Relaxed structures from a DFT study of interstitial O near the interface of amorphous La2O3 on amorphous SiO2

They can include metastable forms and reference structures, such as a clean host or a free molecule. Learned potentials proposed many of the starting structures, and made any amorphous part.

A periodic cell (La36O125Si35, charge +1, net moment 1 μB), relaxed in r2SCAN:
196
Lattice="11 0 0 0 11 0 0 0 26.0342" pbc="T T T"
O 4.599 5.75 0.038
Si 1.391 3.877 0.064
La 4.962 10.437 0.051
O 5.743 8.086 0.278
O 0.966 8.184 0.358
La 1.381 0.85 0.454
O 7.445 10.813 0.573
O 10.004 0.424 0.809
La 8.752 2.952 0.76
O 2.76 3.332 0.824
O 0.144 3.3 0.925
La 10.374 6.405 0.866
O 3.081 10.452 1.105
La 2.852 7.036 1.373
O 6.096 3.223 1.546
O 8.817 4.963 2.176
La 7.305 8.985 2.477
O 5.443 10.566 2.473
O 0.959 6.088 2.571
O 9.593 8.347 2.607
La 6.493 5.289 2.745
O 1.34 0.889 2.929
O 8.631 2.005 2.861
O 4.142 5.713 2.941
La 10.122 0.013 3.269
La 2.761 3.825 3.296
O 2.786 8.293 3.395
La 6.389 1.544 3.451
La 3.195 10.607 3.463
O 6.47 7.443 3.997
O 4.034 2.155 4.147
La 9.666 3.907 4.198
La 0.249 7.557 4.194
O 8 10.256 4.388
O 6.966 3.968 4.52
O 1.032 3.698 4.841
La 4.098 7.12 4.944
O 10.22 1.64 5.017
O 0.445 9.813 4.984
O 3.617 4.929 5.647
O 9.991 5.807 5.616
La 1.349 1.546 5.742
O 6.31 1.295 5.875
O 1.855 7.366 6.092
La 7.555 8.417 6.067
O 3.093 10.728 6.116
La 5.358 3.481 6.208
La 8.582 0.92 6.414
La 1.423 5.134 6.759
O 5.429 8.087 6.813
La 1.453 9.417 7.04
La 5.113 10.746 7.49
O 8.748 2.989 7.576
O 7.476 10.251 7.597
O 10.727 0.03 7.738
O 1.524 2.793 7.706
La 8.753 5.512 7.829
O 8.844 7.829 7.948
O 6.196 4.867 8.067
O 4.941 2.014 8.249
O 10.909 5.223 8.603
O 3.356 9.112 8.73
O 2.887 5.418 8.85
La 4.791 6.736 8.904
La 10.606 2.788 9.218
La 9.365 9.778 9.218
La 7.038 2.698 9.273
La 3.169 3.005 9.39
O 4.576 9.344 9.533
O 9.019 1.289 10.087
O 8.554 4.441 10.073
O 6.611 0.243 10.472
La 1.136 6.108 10.457
O 0.274 8.742 10.567
O 1.139 3.739 10.748
O 2.446 1.202 10.792
O 6.065 6.761 10.981
La 2.514 9.823 10.996
O 3.068 7.365 11.198
O 8.541 9.69 11.47
O 6.583 2.821 11.593
O 4.063 3.878 11.561
La 6.315 8.969 11.643
La 7.904 5.281 12.038
La 8.372 1.113 12.226
Si 5.315 3.321 12.446
O 4.61 10.471 12.443
La 1.95 2.627 12.575
O 10.64 6.292 12.627
La 4.132 6.23 12.833
La 10.208 8.746 12.773
O 0.01 1.5 13.047
O 8.798 3.386 13.223
O 1.898 5.073 13.245
O 1.481 9.747 13.163
O 4.632 2.073 13.296
O 5.835 4.598 13.288
O 8.102 7.549 13.338
Si 4.654 0.474 13.687
Si 0.52 5.666 13.845
O 5.615 7.847 13.835
O 9.444 10.75 14.019
O 3.256 0.318 14.514
O 6.044 0.278 14.548
Si 10.541 0.846 14.463
Si 7.056 7.761 14.567
Si 1.992 10.277 14.592
Si 9.387 3.542 14.709
O 10.672 4.563 14.693
O 0.911 6.912 14.894
O 0.79 0.146 15.279
O 9.88 2.102 15.305
O 3.478 6.418 15.435
O 2.478 8.969 15.434
O 7.364 9.155 15.363
O 8.197 4.141 15.653
O 7.264 6.613 15.697
Si 2.177 7.422 15.772
Si 6.669 10.511 15.862
O 5.567 4.746 16.215
Si 7.159 5.155 16.366
Si 4.171 5.44 16.608
O 7.748 0.426 16.655
O 3.025 4.345 16.942
O 5.429 10.208 16.859
O 2.028 7.355 17.384
O 0.937 2.889 17.739
O 4.424 6.423 17.868
Si 8.242 1.162 18.007
O 7.559 5.176 17.953
O 9.852 1.339 18.097
O 7.524 2.605 18.162
Si 2.34 3.553 18.178
Si 3.287 7.45 18.426
Si 5.166 9.885 18.419
O 3.881 8.928 18.532
O 3.398 2.414 18.61
Si 10.713 2.549 18.751
O 9.723 3.832 18.902
Si 8.101 3.952 18.869
O 6.5 9.169 19.047
O 4.824 0.256 19.213
O 7.828 0.353 19.336
O 1.939 4.544 19.407
Si 3.759 1.332 19.755
O 2.826 6.955 19.866
Si 7.587 9.92 20
O 2.42 0.563 20.24
O 0.329 2.169 20.213
O 9.036 9.218 20.237
O 7.585 4.061 20.401
Si 2.498 5.535 20.552
O 4.402 2.177 20.988
Si 1.092 1.013 21.067
O 3.853 4.835 21.087
O 0.331 8.198 21.222
O 0.052 10.792 21.165
Si 10.256 9.404 21.317
O 6.82 10.127 21.405
O 1.49 5.923 21.772
Si 4.396 3.537 21.86
Si 7.446 3.806 21.983
Si 1.339 7.479 22.272
O 2.869 8.084 22.276
O 5.874 3.848 22.4
O 1.632 1.54 22.507
O 8.015 2.35 22.464
O 8.157 4.987 22.811
O 9.554 9.399 22.764
Si 6.321 10.068 22.905
O 4.77 9.668 23.141
O 3.491 3.332 23.193
Si 3.885 8.343 23.485
O 6.408 0.526 23.607
Si 2.459 2.171 23.755
O 4.92 7.16 23.848
O 0.826 7.762 23.78
O 7.188 9.001 23.756
Si 7.592 1.634 23.868
O 9.02 7.105 24.039
Si 8.774 8.681 23.953
Si 8.339 5.643 24.275
O 8.841 0.84 24.556
O 1.364 2.947 24.695
O 3.385 1.309 24.769
O 0.99 10.329 24.762
O 7.034 2.693 24.924
O 3.059 8.641 24.865
O 6.903 5.924 25.019
Si 1.354 8.81 24.965
O 9.254 4.852 25.298
Si 5.563 6.807 25.324
O 9.215 9.291 25.384
La 4.899 3.473 25.669
O 1.412 5.455 25.907
Si 8.878 10.821 25.869

A periodic cell (La36O125Si35, charge +2), relaxed in r2SCAN:
196
Lattice="11 0 0 0 11 0 0 0 26.0342" pbc="T T T"
O 4.575 5.779 0.048
Si 1.411 3.856 0.059
O 5.738 8.105 0.268
O 0.942 8.171 0.322
La 1.383 0.808 0.441
O 7.444 10.845 0.541
O 9.995 0.459 0.801
La 8.756 2.949 0.753
O 2.778 3.296 0.81
La 10.436 6.33 0.804
O 0.151 3.358 0.955
O 3.083 10.366 1.069
La 2.876 7.153 1.345
O 6.071 3.281 1.548
O 8.841 4.994 2.159
La 7.315 9.044 2.422
O 5.447 10.631 2.42
O 1.01 6.119 2.541
La 6.514 5.349 2.723
O 9.603 8.49 2.696
O 1.338 0.824 2.903
O 8.617 2.037 2.881
O 4.179 5.834 2.931
La 2.79 3.976 3.216
La 10.113 0.023 3.273
La 6.379 1.608 3.412
O 2.746 8.346 3.406
La 3.246 10.615 3.405
O 6.496 7.519 3.972
O 3.877 2.224 4.218
La 9.731 3.952 4.157
La 0.279 7.595 4.176
O 7.959 10.341 4.367
O 6.907 4 4.496
O 1.08 3.807 4.763
La 4.13 7.219 4.944
O 10.292 1.713 5.011
O 0.354 9.836 5.065
La 1.506 1.627 5.545
O 3.663 5.055 5.649
O 10.026 5.84 5.599
O 6.267 1.34 5.805
La 7.616 8.492 5.981
O 1.867 7.44 6.125
O 3.109 10.705 6.072
La 5.332 3.518 6.181
La 8.559 1.027 6.332
La 1.493 5.177 6.734
O 5.49 8.177 6.793
La 1.416 9.494 7.034
La 5.125 10.747 7.41
O 7.511 10.338 7.529
O 1.724 2.794 7.568
O 8.798 3.066 7.583
La 8.87 5.615 7.797
O 10.674 0.206 7.862
O 8.988 7.943 7.851
O 6.198 4.933 8.028
O 5.094 1.999 8.304
O 10.965 5.183 8.576
O 3.393 9.145 8.747
O 2.929 5.41 8.878
La 4.808 6.761 8.875
La 10.745 2.598 9.017
La 9.295 9.852 9.164
La 7.115 2.974 9.262
La 3.252 2.955 9.353
O 4.614 9.357 9.563
O 8.426 4.741 10.102
O 9.071 1.522 10.167
La 1.153 5.972 10.468
O 7.374 10.464 10.649
O 2.429 1.145 10.713
O 1.169 3.657 10.667
O 0.18 8.825 10.677
O 5.976 6.699 11.04
La 2.49 9.787 11.007
O 3.051 7.346 11.292
O 6.493 2.498 11.549
O 4.071 3.794 11.548
O 8.358 9.769 11.508
La 6.117 8.81 11.814
La 7.944 5.387 12.139
La 8.472 1.222 12.267
Si 5.323 3.19 12.413
La 1.94 2.553 12.514
O 4.534 10.457 12.484
O 10.562 6.26 12.663
La 4.1 6.074 12.849
La 10.269 8.729 12.803
O 0.021 1.464 13.099
O 8.807 3.417 13.243
O 5.906 4.473 13.197
O 1.822 5.012 13.187
O 1.466 9.74 13.204
O 4.564 2.043 13.341
O 8.046 7.66 13.331
Si 4.614 0.45 13.74
Si 0.478 5.622 13.854
O 5.58 7.687 13.953
O 9.474 10.683 14.02
Si 10.547 0.789 14.507
O 6.019 0.239 14.562
O 3.236 0.285 14.592
Si 7.051 7.735 14.632
Si 1.983 10.24 14.647
Si 9.38 3.509 14.748
O 10.659 4.536 14.747
O 0.895 6.887 14.864
O 0.774 0.092 15.344
O 9.845 2.047 15.305
O 3.43 6.34 15.421
O 2.475 8.914 15.447
O 7.3 9.121 15.441
O 8.18 4.056 15.698
O 7.4 6.549 15.675
Si 2.157 7.369 15.772
Si 6.63 10.506 15.903
O 5.575 4.769 16.172
Si 7.172 5.119 16.38
Si 4.162 5.407 16.608
O 7.726 0.424 16.661
O 5.383 10.238 16.895
O 3.052 4.287 16.962
O 2.005 7.298 17.381
O 0.917 2.875 17.744
O 4.417 6.413 17.846
Si 8.221 1.145 18.024
O 7.536 5.152 17.969
O 9.83 1.329 18.102
O 7.496 2.582 18.2
Si 2.334 3.506 18.19
Si 3.268 7.42 18.419
Si 5.135 9.862 18.446
O 3.848 8.904 18.524
O 3.372 2.352 18.626
Si 10.696 2.534 18.762
O 9.7 3.813 18.926
Si 8.078 3.933 18.894
O 6.476 9.131 19.041
O 4.805 0.21 19.279
O 7.813 0.311 19.336
O 1.941 4.503 19.415
Si 3.731 1.29 19.79
O 2.822 6.919 19.859
Si 7.574 9.873 19.99
O 0.316 2.148 20.218
O 9.024 9.174 20.224
O 2.393 0.519 20.268
O 7.545 4.069 20.416
Si 2.493 5.503 20.553
O 4.368 2.153 21.014
Si 1.062 0.986 21.078
O 3.848 4.816 21.101
O 0.337 8.186 21.194
O 0.008 10.778 21.175
Si 10.241 9.372 21.304
O 6.816 10.072 21.401
O 1.48 5.901 21.765
Si 4.372 3.514 21.878
Si 7.416 3.816 21.996
Si 1.339 7.462 22.245
O 2.872 8.062 22.258
O 5.847 3.821 22.437
O 1.604 1.517 22.517
O 8.012 2.371 22.472
O 8.11 5.016 22.814
O 9.541 9.34 22.754
Si 6.323 10.046 22.9
O 3.46 3.318 23.212
O 4.769 9.657 23.151
Si 3.884 8.323 23.469
O 6.417 0.514 23.585
Si 2.441 2.139 23.759
O 4.928 7.15 23.841
O 0.814 7.747 23.75
O 7.183 8.99 23.776
Si 7.59 1.63 23.86
Si 8.768 8.669 23.97
O 9.009 7.093 24.118
Si 8.315 5.63 24.29
O 8.856 0.849 24.53
O 1.343 2.895 24.718
O 0.982 10.317 24.74
O 3.379 1.272 24.762
O 3.043 8.616 24.843
O 7.022 2.663 24.939
Si 1.339 8.795 24.928
O 6.883 5.896 25.056
O 9.243 4.806 25.277
Si 5.556 6.816 25.327
O 9.221 9.308 25.386
La 4.907 3.515 25.633
Si 8.884 10.842 25.848
O 1.46 5.431 25.874
La 4.96 10.466 26.016

A periodic cell (La36O125Si35, charge +1, net moment 1 μB), relaxed in r2SCAN:
196
Lattice="11 0 0 0 11 0 0 0 26.0342" pbc="T T T"
La 4.96 10.441 0.033
Si 1.41 3.879 0.063
O 4.652 5.739 0.061
O 5.773 8.085 0.288
O 0.982 8.19 0.363
La 1.376 0.849 0.453
O 7.457 10.811 0.578
La 8.778 2.957 0.741
O 10.017 0.421 0.809
O 2.781 3.328 0.815
O 0.172 3.297 0.935
La 10.387 6.413 0.87
O 3.079 10.469 1.085
La 2.862 7.029 1.371
O 6.104 3.209 1.518
O 8.814 4.962 2.158
La 7.285 8.954 2.43
O 5.438 10.541 2.427
O 0.962 6.084 2.571
O 9.583 8.343 2.606
La 6.478 5.278 2.706
O 8.634 1.997 2.822
O 4.135 5.713 2.919
O 1.301 0.827 2.951
La 2.746 3.818 3.284
La 10.073 10.979 3.266
La 6.391 1.529 3.385
O 2.775 8.301 3.393
La 3.213 10.614 3.438
O 6.461 7.425 3.963
O 4.036 2.134 4.08
La 9.641 3.881 4.176
La 0.217 7.527 4.207
O 7.943 10.256 4.356
O 6.954 3.94 4.479
O 1 3.648 4.811
La 4.084 7.12 4.923
O 10.133 1.613 5.011
O 0.285 9.768 5.08
O 3.596 4.895 5.566
O 9.993 5.796 5.573
La 1.269 1.492 5.718
O 6.253 1.275 5.792
La 7.536 8.449 6.008
O 2.989 10.698 6.05
La 5.339 3.473 6.147
O 1.841 7.356 6.105
La 8.494 0.953 6.423
La 1.447 5.073 6.722
O 5.398 8.153 6.724
La 1.371 9.381 7.049
La 5.041 10.73 7.352
O 8.737 3.045 7.531
O 7.406 10.26 7.605
O 1.537 2.728 7.668
O 10.68 0.21 7.823
La 8.802 5.579 7.756
O 8.959 7.902 7.809
O 6.216 4.93 7.96
O 5.01 2.001 8.231
O 10.905 5.122 8.534
O 3.377 9.195 8.626
O 2.889 5.288 8.742
La 4.72 6.749 8.896
La 10.57 2.631 9.124
La 7.015 2.977 9.232
La 9.3 9.81 9.189
La 3.173 2.928 9.353
O 4.593 9.387 9.454
O 8.744 1.349 10.04
O 8.542 4.607 10.05
La 1.033 5.92 10.407
O 0.196 8.774 10.453
O 1.119 3.602 10.667
O 2.56 1.137 10.828
O 3.027 7.116 10.779
O 6.053 6.691 10.934
La 2.423 9.755 10.875
O 8.43 9.778 11.404
O 6.526 2.787 11.545
O 4.034 3.875 11.516
La 6.245 8.822 11.808
La 7.924 5.34 12.067
La 8.277 1.114 12.249
O 3.89 8.546 12.224
Si 5.305 3.39 12.412
O 5.84 0.079 12.479
La 1.982 2.57 12.547
O 10.604 6.314 12.58
La 10.16 8.784 12.687
O 10.914 1.581 12.849
La 4.074 6.27 12.797
O 1.353 9.724 13.028
O 8.725 3.402 13.246
O 5.851 4.687 13.194
O 1.843 5.076 13.15
O 4.641 2.262 13.427
O 8.12 7.598 13.357
Si 4.992 0.68 13.695
Si 0.498 5.699 13.797
O 3.502 0.051 13.94
O 5.676 7.667 13.966
O 9.595 10.74 14.017
Si 10.65 0.916 14.314
Si 2.111 10.277 14.325
Si 7.123 7.767 14.643
Si 9.391 3.558 14.699
O 10.641 4.621 14.66
O 0.93 6.942 14.835
O 1.101 0.417 14.964
O 5.981 0.597 14.982
O 9.98 2.125 15.227
O 2.482 9.027 15.299
O 7.312 9.264 15.272
O 3.459 6.439 15.414
O 8.231 4.138 15.7
Si 2.189 7.491 15.706
O 7.483 6.685 15.803
Si 6.671 10.546 16.005
O 5.632 4.891 16.19
Si 7.238 5.206 16.405
Si 4.205 5.518 16.593
O 7.833 0.313 16.822
O 3.109 4.382 16.973
O 5.467 10.084 16.979
O 2.049 7.5 17.324
O 0.988 2.919 17.736
O 4.424 6.524 17.843
O 7.588 5.166 18
Si 8.32 1.142 18.107
O 9.927 1.348 18.128
O 7.585 2.581 18.207
Si 2.411 3.546 18.173
Si 3.264 7.511 18.42
Si 5.201 9.863 18.545
O 3.449 2.371 18.56
O 3.883 8.958 18.696
Si 10.777 2.573 18.764
O 9.77 3.843 18.929
Si 8.145 3.94 18.901
O 6.547 9.168 19.164
O 4.901 0.273 19.288
O 7.931 0.373 19.465
O 2.018 4.475 19.451
Si 3.802 1.349 19.762
O 2.74 6.941 19.812
Si 7.65 9.928 20.083
O 0.388 2.184 20.224
O 2.47 0.572 20.252
O 9.081 9.19 20.292
O 7.615 4.049 20.427
Si 2.52 5.534 20.556
O 4.406 2.251 20.971
Si 1.137 1.017 21.072
O 3.91 4.921 21.116
O 0.379 8.201 21.247
O 0.095 10.796 21.17
Si 10.309 9.406 21.352
O 6.885 10.158 21.481
O 1.508 5.903 21.78
Si 4.414 3.592 21.867
Si 7.465 3.795 22.004
Si 1.377 7.457 22.285
O 2.916 8.041 22.282
O 5.894 3.86 22.43
O 1.662 1.539 22.516
O 8.012 2.326 22.472
O 8.191 4.969 22.827
O 9.61 9.413 22.803
Si 6.349 10.062 22.959
O 3.49 3.369 23.186
O 4.8 9.645 23.165
Si 3.92 8.313 23.499
O 6.405 0.517 23.674
Si 2.479 2.191 23.754
O 0.866 7.746 23.792
O 7.225 8.991 23.794
Si 7.604 1.624 23.885
O 4.958 7.137 23.865
O 9.065 7.101 24.029
Si 8.815 8.677 23.972
Si 8.384 5.641 24.28
O 8.856 0.824 24.558
O 1.373 2.952 24.694
O 3.416 1.336 24.762
O 1.026 10.323 24.755
O 7.069 2.705 24.926
O 3.089 8.621 24.875
O 6.959 5.935 25.042
Si 1.383 8.805 24.971
O 9.309 4.853 25.295
Si 5.607 6.8 25.341
O 9.24 9.277 25.413
La 4.913 3.463 25.646
O 1.435 5.456 25.911
Si 8.891 10.813 25.877

A periodic cell (La36O125Si35), relaxed in r2SCAN:
196
Lattice="11 0 0 0 11 0 0 0 26.0342" pbc="T T T"
La 4.958 10.448 0.037
Si 1.372 3.883 0.056
O 5.695 8.071 0.262
O 0.951 8.212 0.326
La 1.347 0.847 0.451
O 7.434 10.79 0.555
O 9.987 0.419 0.823
La 8.757 2.955 0.792
O 2.754 3.349 0.795
O 0.148 3.265 0.924
La 10.361 6.441 0.896
O 3.066 10.451 1.056
La 2.85 7.061 1.324
O 6.057 3.251 1.564
O 8.833 4.946 2.188
O 5.432 10.567 2.434
La 7.273 8.997 2.468
O 0.956 6.102 2.557
O 9.574 8.356 2.619
La 6.515 5.298 2.78
O 4.178 5.797 2.79
O 1.248 0.778 2.897
O 8.6 1.991 2.869
La 2.82 3.874 3.257
La 10.057 10.968 3.291
O 2.758 8.303 3.373
La 3.201 10.614 3.407
La 6.333 1.589 3.481
O 3.905 2.021 4.026
O 6.473 7.452 3.972
La 9.684 3.88 4.204
La 0.24 7.511 4.234
O 7.93 10.25 4.407
O 6.921 3.95 4.519
O 1.064 3.686 4.8
La 4.115 7.178 4.871
O 10.182 1.61 5.039
O 0.32 9.766 5.085
O 3.709 4.907 5.325
O 9.911 5.844 5.49
La 1.372 1.491 5.619
O 6.269 1.361 5.847
La 7.579 8.416 6.041
O 3.036 10.671 6.039
O 1.893 7.322 6.12
La 5.37 3.634 6.345
La 8.511 0.965 6.453
La 1.689 5 6.741
O 5.425 8.172 6.707
La 1.411 9.382 7.057
La 5.09 10.741 7.37
O 1.659 2.619 7.614
O 8.875 3.029 7.579
O 7.444 10.248 7.608
La 8.966 5.593 7.754
O 9.063 7.924 7.817
O 10.716 0.151 7.91
O 6.536 5.02 7.895
O 3.593 4.839 8.175
O 5.197 2.002 8.349
O 0.106 5.085 8.483
O 3.407 9.22 8.609
La 4.756 6.726 8.89
La 10.715 2.513 9.077
La 7.173 3.069 9.303
La 9.312 9.779 9.251
La 3.272 2.812 9.378
O 4.62 9.382 9.448
O 8.806 1.411 10.086
O 8.678 4.762 10.132
O 2.846 6.773 10.479
O 1.177 3.553 10.637
La 0.776 5.909 10.56
O 0.104 8.638 10.574
O 2.551 1.033 10.867
O 5.977 6.718 10.949
La 2.453 9.607 10.906
O 4.035 3.845 11.496
O 8.426 9.846 11.464
O 6.571 2.889 11.601
La 6.161 8.896 11.879
La 7.885 5.406 12.141
O 3.937 8.66 12.244
La 8.3 1.161 12.292
Si 5.301 3.45 12.436
O 5.872 0.173 12.539
La 1.998 2.536 12.524
La 3.991 6.368 12.622
O 10.478 6.316 12.71
La 10.116 8.82 12.771
O 10.905 1.628 12.919
O 1.759 5.118 13.119
O 1.341 9.755 13.057
O 5.775 4.776 13.205
O 8.745 3.473 13.311
O 8.082 7.631 13.402
O 4.649 2.329 13.469
Si 4.984 0.748 13.738
Si 0.459 5.717 13.866
O 3.486 0.139 13.986
O 5.634 7.635 14.001
O 9.576 10.789 14.086
Si 2.115 10.313 14.339
Si 10.647 0.952 14.377
Si 7.067 7.777 14.672
Si 9.4 3.596 14.768
O 10.665 4.642 14.787
O 0.919 6.987 14.855
O 1.092 0.428 15.014
O 5.947 0.652 15.046
O 9.97 2.154 15.297
O 2.507 9.057 15.305
O 7.251 9.29 15.282
O 3.439 6.445 15.401
Si 2.201 7.522 15.699
O 8.23 4.172 15.762
O 7.46 6.72 15.854
Si 6.635 10.57 16.029
O 5.624 4.895 16.214
Si 7.22 5.237 16.442
Si 4.192 5.537 16.573
O 7.812 0.311 16.854
O 3.098 4.402 16.982
O 5.433 10.102 17.006
O 2.049 7.536 17.32
O 0.978 2.927 17.748
O 4.418 6.549 17.824
O 7.561 5.194 18.043
Si 8.304 1.161 18.12
O 9.911 1.361 18.144
O 7.572 2.602 18.215
Si 2.406 3.553 18.171
Si 3.258 7.524 18.414
O 3.443 2.372 18.55
Si 5.183 9.877 18.57
O 3.874 8.965 18.736
Si 10.763 2.588 18.773
O 9.758 3.861 18.935
Si 8.132 3.958 18.916
O 6.537 9.189 19.179
O 4.887 0.283 19.321
O 7.914 0.408 19.488
O 2.02 4.46 19.468
Si 3.782 1.363 19.766
O 2.727 6.935 19.795
Si 7.64 9.955 20.089
O 2.445 0.588 20.245
O 0.362 2.196 20.237
O 9.072 9.213 20.273
O 7.611 4.049 20.447
Si 2.518 5.539 20.555
O 4.377 2.273 20.973
Si 1.118 1.029 21.078
O 3.911 4.944 21.125
O 0.356 8.207 21.214
O 0.08 10.805 21.185
Si 10.29 9.414 21.344
O 6.894 10.181 21.495
O 1.5 5.917 21.771
Si 4.398 3.607 21.878
Si 7.453 3.797 22.023
O 2.889 8.082 22.239
Si 1.359 7.476 22.257
O 5.88 3.857 22.441
O 1.655 1.548 22.515
O 8.005 2.334 22.493
O 8.174 4.971 22.847
O 9.579 9.395 22.788
Si 6.33 10.095 22.962
O 4.772 9.695 23.126
O 3.466 3.389 23.188
Si 3.898 8.357 23.453
O 6.382 0.547 23.68
Si 2.463 2.205 23.759
O 4.963 7.197 23.786
O 0.84 7.764 23.758
O 7.197 9.027 23.81
Si 7.593 1.637 23.908
O 9.01 7.106 24.039
Si 8.784 8.684 23.972
Si 8.337 5.646 24.305
O 8.844 0.819 24.557
O 1.344 2.958 24.683
O 1 10.343 24.719
O 3.404 1.353 24.762
O 3.062 8.639 24.829
Si 1.356 8.825 24.936
O 7.063 2.71 24.958
O 6.892 5.928 25.032
O 9.252 4.872 25.336
Si 5.538 6.809 25.283
O 9.239 9.28 25.404
La 4.896 3.482 25.674
O 1.364 5.46 25.902
O 4.515 5.752 25.933
Si 8.876 10.809 25.877

A periodic cell (La36O125Si35, charge -2), relaxed in r2SCAN:
196
Lattice="11 0 0 0 11 0 0 0 26.0342" pbc="T T T"
Si 1.372 3.891 0.035
La 4.883 10.425 0.124
O 5.711 8.064 0.246
O 0.989 8.195 0.333
La 1.325 0.871 0.472
O 7.396 10.831 0.583
O 9.966 0.416 0.808
La 8.733 2.997 0.792
O 2.731 3.329 0.798
O 0.126 3.289 0.871
La 10.341 6.433 0.909
O 2.987 10.459 1.111
La 2.842 6.998 1.387
O 6.114 3.243 1.499
O 8.805 4.959 2.183
La 7.261 8.952 2.446
O 5.359 10.525 2.435
O 9.516 8.228 2.502
O 0.95 6.094 2.552
La 6.465 5.324 2.733
O 8.613 2.043 2.837
O 1.29 0.96 2.886
O 4.104 5.664 2.878
La 10.056 0.044 3.308
La 2.673 3.753 3.338
La 6.363 1.507 3.412
O 2.818 8.285 3.36
La 3.073 10.626 3.537
O 4.056 2.115 4.043
O 6.398 7.467 3.98
La 0.202 7.548 4.192
La 9.546 3.87 4.327
O 7.908 10.239 4.292
O 6.932 4.091 4.489
O 0.419 9.818 4.806
O 0.94 3.609 4.872
La 4.045 7.105 4.939
O 10.053 1.582 5.057
O 3.556 4.85 5.516
O 10.017 5.847 5.56
O 6.444 1.517 5.695
La 1.17 1.451 5.917
O 1.84 7.306 5.982
La 7.416 8.589 6.046
O 2.928 10.731 6.114
La 5.335 3.501 6.161
La 8.483 1.054 6.61
La 1.453 5.1 6.74
O 5.255 8.234 6.788
La 1.272 9.293 7.102
O 8.847 3.264 7.38
O 10.685 0.13 7.648
O 7.298 10.296 7.602
O 1.444 2.825 7.745
La 8.842 5.726 7.736
O 9.032 8.063 7.664
La 4.822 10.489 7.784
O 6.291 5.048 7.929
O 5.003 2.044 8.221
O 10.975 5.382 8.541
O 2.861 9.338 8.652
O 2.923 5.43 8.789
La 7.003 3.098 9.132
La 4.74 6.926 9.073
La 10.546 2.97 9.232
La 9.291 9.858 9.189
La 3.181 2.992 9.389
O 8.797 1.392 9.816
O 5.272 9.214 9.805
O 8.726 4.642 9.96
La 1.169 6.142 10.442
O 0.072 8.678 10.491
O 1.175 3.764 10.704
O 2.534 1.157 10.75
La 2.695 9.784 10.931
O 6.071 6.607 11.102
O 3.187 7.248 11.115
O 6.857 3.176 11.353
O 4.302 3.632 11.421
O 8.412 9.861 11.387
La 6.253 8.941 11.794
La 7.918 5.271 12.022
La 8.403 1.266 12.122
Si 5.51 2.997 12.432
O 4.506 10.351 12.526
O 6.053 1.32 12.566
La 2.05 2.55 12.582
O 10.712 6.307 12.623
La 10.166 8.79 12.661
La 4.285 5.937 12.768
O 0.045 1.469 13.002
O 1.417 9.632 13.052
O 8.909 3.416 13.228
O 1.951 5.03 13.239
O 5.951 4.352 13.303
O 8.154 7.548 13.374
O 4.283 2.3 13.514
Si 4.699 0.64 13.558
Si 0.586 5.664 13.827
O 5.644 7.556 13.92
O 9.366 10.805 13.937
O 3.107 0.391 14.277
Si 10.536 0.808 14.397
Si 1.988 10.249 14.429
Si 7.094 7.69 14.596
Si 9.475 3.542 14.716
O 10.734 4.589 14.726
O 5.702 0.262 14.83
O 0.978 6.896 14.886
O 0.724 10.994 15.193
O 9.969 2.092 15.29
O 2.575 8.971 15.297
O 7.267 9.155 15.298
O 3.521 6.378 15.439
O 8.27 4.1 15.69
Si 2.259 7.449 15.694
O 7.426 6.61 15.779
Si 6.552 10.463 15.902
O 5.632 4.782 16.25
Si 7.239 5.135 16.379
O 7.702 0.394 16.608
Si 4.219 5.452 16.621
O 3.094 4.348 17.025
O 5.522 9.993 17.068
O 2.078 7.448 17.317
O 0.984 2.827 17.72
Si 8.248 1.096 17.939
O 4.44 6.457 17.883
O 9.863 1.283 18.034
O 7.607 5.123 17.982
O 7.545 2.538 18.184
Si 2.385 3.482 18.185
Si 3.263 7.443 18.425
O 3.436 2.321 18.584
Si 5.188 9.783 18.606
Si 10.738 2.473 18.7
O 3.859 8.893 18.745
O 9.761 3.762 18.883
Si 8.139 3.884 18.87
O 7.865 0.231 19.238
O 4.88 0.207 19.327
O 6.461 9.052 19.337
O 1.952 4.383 19.479
Si 3.792 1.295 19.778
O 2.687 6.862 19.794
Si 7.625 9.905 20.078
O 0.321 2.072 20.171
O 2.454 0.526 20.263
O 9.055 9.169 20.301
O 7.636 4.004 20.405
Si 2.474 5.468 20.554
O 4.405 2.198 20.981
Si 1.112 0.971 21.064
O 3.877 4.863 21.087
O 0.313 8.126 21.241
O 0.106 10.726 21.186
Si 10.28 9.361 21.367
O 6.98 10.348 21.488
O 1.487 5.86 21.792
Si 4.404 3.552 21.858
Si 7.461 3.776 21.987
O 2.868 8.041 22.219
Si 1.347 7.424 22.278
O 5.886 3.861 22.379
O 1.629 1.551 22.487
O 7.986 2.306 22.468
O 8.185 4.954 22.802
O 9.587 9.41 22.813
Si 6.317 10.132 22.912
O 4.772 9.669 22.955
O 3.488 3.336 23.175
Si 3.892 8.374 23.41
O 6.325 0.556 23.686
Si 2.45 2.179 23.748
O 7.168 9.033 23.736
O 4.926 7.2 23.789
O 0.857 7.741 23.779
Si 7.555 1.635 23.897
O 8.981 7.118 23.974
Si 8.746 8.695 23.964
Si 8.328 5.65 24.259
O 8.793 0.803 24.547
O 1.35 2.973 24.652
O 0.953 10.332 24.726
O 3.363 1.309 24.753
O 3.076 8.718 24.782
O 7.042 2.744 24.909
Si 1.364 8.83 24.949
O 6.876 5.933 24.962
O 9.244 4.896 25.296
Si 5.532 6.806 25.272
O 9.153 9.276 25.412
La 4.878 3.459 25.703
O 1.392 5.463 25.878
Si 8.829 10.819 25.889
O 4.546 5.743 25.968
